First-principles data

According to PBEsol on rescaled r2SCAN geometries, an isolated 1.81 nm thick (111) slab of cubic elemental tantalum (Ta) [#229] (19 monolayers) (remark: not checked against measurements) has an energy ΔE above the bulk crystalline phase (T = 0 K) of 0.369 eV/atom and a (E − E_bulk)/A at 0 K (A the nominal surface area) of 3.01 J m-2.

At the r2SCAN meta-GGA level, substitutional platinum on the gallium site in hexagonal gallium mononitride (remark: the spin is unsure) shows a m_loc(Pt), q = +2, PAW-sphere projection of 0.43 μB, a m_loc(Pt), q = +1, PAW-sphere projection of 0.91 μB, a m_loc(Pt), q = 0, PAW-sphere projection of 1.41 μB, a m_loc(Pt), q = -1, PAW-sphere projection of 1.00 μB and a m_loc(Pt), q = -2, PAW-sphere projection of 0.52 μB.

According to ωB97M-V/C-PCM//B3LYP-D4, the formation of Si(NH2)(OSiH3)3 and H2O from NH3 and Si(OH)(OSiH3)3 in aqueous solution (1 molar in pure water, molecules treated as undissociated, explicit solvent omitted) (remark: checked against only a few measurements) has a ΔG of reaction (25 °C) of 50.6 kJ mol⁻¹.

According to PBEsol on r2SCAN+rVV10 geometries, a free-standing (100) film of 6 cation layers cut from polar orthorhombic (Pca21) Hf0.5Zr0.5O2 (polar axis c, Hf and Zr in alternate planes, 1×2 cell, bare, doped with 2 Y for Hf and 1 O vacancy per 51 Å² cell, dopants in the second cation layer at the face with the lower vacuum level before doping) (remark: the same calculation in r2SCAN+rVV10 missed its lab check; the doped film is only metastable; the doped film is only metastable with the dopants in the middle) has an Y seg. energy vs. mid-slab position (favourable when negative) of -0.066 eV per Y.

At the collision-limit rate theory on ωB97M-V//ωB97X-D3(BJ) level, the gas-phase ligand exchange Al(CH3)2Cl + Al(CH3)2Cl → Al(CH3)Cl2 + Al(CH3)3 (remark: not checked against measurements; no saddle was found, and the real rate may be far lower) shows a log10 of an upper limit on the rate constant (cm³ molecule⁻¹ s⁻¹) at 100 °C in the high-pressure limit of -12.4, a log10 of an upper limit on the rate constant (cm³ molecule⁻¹ s⁻¹) at 200 °C in the high-pressure limit of -11.9, a log10 of an upper limit on the rate constant (cm³ molecule⁻¹ s⁻¹) at 300 °C in the high-pressure limit of -11.5 and a log10 of an upper limit on the rate constant (cm³ molecule⁻¹ s⁻¹) at 400 °C in the high-pressure limit of -11.2.

According to r2SCAN meta-GGA, the (43-72) twin boundary in hcp Ru has a radius of the largest interstitial hole, to the nearest nucleus of 2.19 Å.

According to r2SCAN + transition-state theory, H interstitial in low-density amorphous InGaZnO4 (5.53 g/cm³) (168-atom model no. 7) (remark: a learned potential made the glass; the activation energy is too high, to judge by measurements) has an Ea of defect diffusion in charge state +1, 100–400 °C of 1.12 eV and a log10 of the diffusion prefactor in cm²/s (charge +1, 100 to 400 °C) of -1.2.

At the r2SCAN-D4//ωB97X-D3(BJ) level, the gas-phase ion-pair formation e⁻ + InMe(NHtBu) → In(NHtBu)⁺ + CH3⁻ + e⁻ (remark: not checked against measurements) shows a thermochemical reaction threshold ΔE(0 K) of 7.92 eV.

According to r2SCAN meta-GGA, a defect pair of substitutional carbon on the oxygen site and a gallium self-interstitial in β-gallia (q = +1, sites: Ga (4 O at 1.84–1.87 Å) and O (3 Ga at 1.84–1.94 Å)) has a QTAIM charge of a single O atom 5.1 Å away from the defect centre of -1.29 e.

According to r2SCAN on r2SCAN+rVV10 geometries, a surface N atom (bonded to 3 Al, and to C of the adsorbate; level with the adsorbate-free surface's top heavy atom) beside intact adsorbed acetic acid on bare AlN(10-10) (coverage 1.08 per nm²) (remark: at best metastable, as a reacted form is lower) has a ground-state Bader charge of N of -1.95 e and a N Bader charge (core-hole state, incl. hole charge) of -1.53 e.

According to r2SCAN-D4/SMD//B3LYP-D4 with no outer waters and a literature proton hydration energy, the aqueous equilibrium [Sb(OH)3] + NO3⁻ + H2O + H⁺ ⇌ [Sb(NO3)(OH)2(H2O)2] (ligand, in any protonation state: nitrate) (remark: not checked against measurements, and ωB97M-V/SMD's mean absolute error on binding constants is 8.1 log units) has a logarithmic equilibrium constant log K at 25 °C of -4.7.

According to ωB97M-V//ωB97X-D3(BJ), the gas-phase dissociation Si(NH2)(OMe)⁺ → Si(NH2)⁺ + OCH3 (remark: not checked against measurements) has a dissociation energy D_0 of 2.86 eV.